Simulation summary

crystal; symmetry; system; method; remark; ΔE_f [eV]
CsO₆Te₂; Fd3̄m; neutral tellurium vacancy (VTe), 36-atom cell, from the pure elements; HSE06; doubtful: it includes the strain energy of another functional's geometry; 9.1
Hf₃Ni₄Si₄; Immm; neutral hafnium vacancy (VHf) (12-fold site), 33-atom cell, from the pure elements; HSE06; doubtful: it includes the strain energy of another functional's geometry; 4.5